Simulation summary

hybrid DFT (HSE06) predicts that fluorine substituting for oxygen in amorphous InGaZnO4 generated with a cooling rate of 3 K/ps (at an O site originally bonded to Ga at 1.84 Å, In at 2.06 Å, In at 2.12 Å) (remark: a learned potential made the glass; not checked against measurements; one site in one model) has a reaction energy ΔE for V_O (charge 0) + ½F2 → filled site (charge +1) with E_F at the conduction band minimum (negative if favourable) of -4.19 eV and a reaction energy ΔE for V_O (charge +2) + ½F2 → filled site (charge +1) with E_F at the conduction band minimum (negative if favourable) of -4.32 eV.